Ir(acac)(CO)2 adsorbed on Ir(111) precovered with 5.6 NH per nm², 1.61 nm² cell, acac: acetylacetonate by rev-vdW-DF2 (remark: the layer rearranges into a higher form than its reference, and a lower one may exist; the layer has a lower arrangement that the search missed; the search may have missed a lower arrangement of the layer) → Bader net charge Q_ads -0.49 e, work function shift upon adsorption 0.16 eV, largest harmonic frequency of the adsorbed species 3098 cm⁻¹
InGaZnO4 in the amorphous phase, O atom (neighbours Zn at 2.04 Å (which has 4 O), In at 2.11 Å (4 O), In at 2.16 Å (5 O), In at 2.22 Å (6 O); 3.15 Å from the defect) at an O vacancy (charge +1; the missing O was bonded to 1 In and 2 Ga; nearest metals Ga at 2.2 Å, In at 2.3 Å, Ga at 2.9 Å, In at 2.9 Å and Zn at 3.6 Å) by HSE06 on r²SCAN geometries (remark: a learned potential made the glass; this form is never the stable one in HSE06) → atomic s spin population ρ_s in the PAW sphere 0.005 electrons, p-electron spin moment of the atom within its PAW sphere 0.053 electrons
cleavage of the Si-N bond in Si(NHSiH3)2(NH2)-NHSiH3 (a Si3N4 model cluster) by aqueous F⁻, associative pathway, 3 additional explicit waters, etchant concentration 1 mol/L by LC-ωPBE-D3(BJ)/SMD//B3LYP-D4 (remark: this method missed its lab check; the change with temperature is unreliable; ωB97M-V's Si-N barriers are far below those from measured etch rates) → per-bond log10 TST rate (rate in s⁻¹) for 1 M etchant at T = 80 °C -2.1
the gas-phase reaction TeH(NEt2) → TeH(NHEt) + C2H4 by PBE0-D3(BJ) → transition-state imaginary wavenumber (magnitude) 1370 cm⁻¹, interatomic distance between carbon and hydrogen in the transition state, for the bond that breaks 1.640 Å, interatomic distance between nitrogen and carbon in the transition state, for the bond that breaks 1.538 Å, length of the incipient N-H bond at the first-order saddle point 1.172 Å
amorphous HfO2 film surface with an areal OH density of 6.7/nm², HfCl4 adsorbed on a full inhibitor layer of butylphosphonic acid (bound by BuPO3H2 + OH* → PC4H10O3* + H2O; 3.3 per nm²), 1.19 nm² surface unit cell by transition-state theory on rev-vdW-DF2//r²SCAN+rVV10 (remark: not checked against measurements; it binds more strongly between the inhibitors; one patch of a glass that a learned potential made; rates may be too high at low temperature; with estimated vibrations) → Arrhenius activation energy of molecular desorption at 250 °C 0.88 eV, log10 of the molecular desorption rate constant in s⁻¹ at 150 °C 7.0, log10 of the molecular desorption rate constant in s⁻¹ at 250 °C 9.0, log10 of the molecular desorption rate constant in s⁻¹ at 350 °C 10.4
bare RuAl(110), intact adsorbed C2H4, coverage 1.00 per nm² by r²SCAN on r²SCAN+rVV10 geometries → work function of the adsorbate-covered surface 4.40 eV
gaseous Co(CO)2(NO), name: dicarbonyl(nitrosyl)cobalt by ωB97M-V//ωB97X-D3(BJ) (remark: spin-contaminated; not a one-electron transition, so may not be a spectrum's first strong band) → Co 3d character of the orbital vacated on vertical ionization 93 %, Co 4s character of the orbital vacated on vertical ionization 5 %, r_rms of the orbital vacated on vertical ionisation 0.8 Å
gaseous MoF2⁻, sextet, anion of: molybdenum difluoride by PBE0-D3(BJ)//ωB97X-D3(BJ) (remark: a ground state's spin is unsure) → electronic energy gap (quartet minus sextet) 0.49 eV
interstitial H near the a-HfO2/a-InGa3Zn2O8 interface, within amorphous InGa3Zn2O8, 4.9 Å off interface 1, attached to 1 O in charge state q = +1, to 1 Ga and 1 Zn in charge state q = -1 by HSE (remark: one site in one model) → total spin magnetization in charge state -1 0.00 μB, nearest-neighbour distance of the H atom (H–Zn), q = -1 1.63 Å, IAO charge of the H atom, charge state -1 -0.36 e
reaction Rh(CH2CHCHCH2)Cp(g) + 25/2 H2(g) → Rh(s) + 9 CH4(g) by ωB97M-V with measured sublimation enthalpies (remark: this method missed its lab check) → Δ_rH(298 K) -10.45 eV
amorphous In-Ga-Zn oxide (In:Ga:Zn = 3:1:1), O atom (bonded to 2 In and 1 Ga at 1.83 to 2.12 Å), defect-free, quenched sample 2 by r²SCAN with semicore states (remark: such values missed their lab check; a learned potential made the glass) → ¹⁷O quadrupole coupling C_Q (eQV_zz/h) 5.75 MHz
wurtzite AlN (P63mc), vacancy on N's site, charge +3, no free-carrier scattering, averaged over directions by r²SCAN + T-matrix and Boltzmann transport (remark: this method missed its lab check on dopants that give free carriers; the defect's scattering is probably a little low; a lower structure may have been missed; this charge state may not be the stable one) → k_L (300 K, defect conc. 1e17 cm⁻³) 344 W/(m·K), κ_lat(300 K) at a defect concentration of 1×10¹⁸ cm⁻³ 335 W/(m·K), phonon thermal conductivity at 300 K and a defect density of 1 × 10¹⁹ cm⁻³ 278 W/(m·K), κ_L at 300 K with 1 × 10²⁰ defects/cm³ 141 W/(m·K), lattice thermal conductivity κ_L (300 K, 1e21 defects/cm³) 46.1 W/(m·K)
4H-SiC, N–N defect pair (N_i–N_i), 4H polytype, charge -2, Cs symmetry, local vibrational mode: the highest of 6 found about its light atoms by r²SCAN (remark: further local modes may be missing) → proportion of the vibrational mode's kinetic energy carried by one atom of the defect's nitrogen pair 0.66, fraction of the mode's kinetic energy on a C atom 1.44 Å from the defect's N atom 0.27, fraction of the mode's kinetic energy on a Si atom 1.68 Å from the defect's N atom 0.04, angle between the c axis and the displacement of one of the two N atoms in the defect 84 °
the reaction CH2C(CH2)N* → CH2CN* + CH2* on Ni/Si-terminated NiSi(111) by r²SCAN+rVV10//rev-vdW-DF2 (remark: not checked against measurements; the surface itself rearranges) → energy change of the surface reaction, each species adsorbed on its own 0.33 eV
Al/Co-terminated CoAl(110) with one Co atom 0.2 Å below the surface replaced by F, structural relaxation displaces fluorine from the site by RPBE on rescaled rev-vdW-DF2 geometries (remark: the same calculation in rev-vdW-DF2 missed its lab check on pure metals; run without spin, though it may be magnetic) → substitution energy with F referenced to HF(g) − ½ H2(g) and Co to ferromagnetic bulk Co -0.47 eV, E_seg (vs. equivalent site 4.1 Å deep, negative when this site is preferred) -3.25 eV
dissociative attachment process e + As(O)H2 → O + AsH2⁻ in the gas phase by r²SCAN-D4//ωB97X-D3(BJ) (remark: not checked against measurements) → thermodynamic threshold energy at 0 K 2.32 eV